As2V3 (P4/m) | r²SCAN (remark: metallic, and in good metals electrons carry most of the heat) | bulk over shear modulus: 1.36 | longitudinal sound speed: 5.65 km/s | transverse sound speed: 3.44 km/s | mean sound speed: 3.80 km/s | Debye temperature: 458 K | minimum lattice thermal conductivity: 1.1 W/(m K)
Fe9Hf2Y (R-3m) | r²SCAN (remark: metallic, and in good metals electrons carry most of the heat) | bulk over shear modulus: 1.75 | longitudinal sound speed: 5.35 km/s | transverse sound speed: 3.05 km/s | mean sound speed: 3.38 km/s | Debye temperature: 414 K | minimum lattice thermal conductivity: 1.1 W/(m K)
MnPd2Zn (Pmmm) | r²SCAN (remark: metallic, and in good metals electrons carry most of the heat) | bulk over shear modulus: 2.42 | longitudinal sound speed: 4.92 km/s | transverse sound speed: 2.54 km/s | mean sound speed: 2.84 km/s | Debye temperature: 348 K | minimum lattice thermal conductivity: 0.94 W/(m K)
CsS2Tm (P63/mmc) | r²SCAN+rVV10 | bulk over shear modulus: 1.65 | longitudinal sound speed: 4.05 km/s | transverse sound speed: 2.34 km/s | mean sound speed: 2.60 km/s | Debye temperature: 256 K | minimum lattice thermal conductivity: 0.53 W/(m K)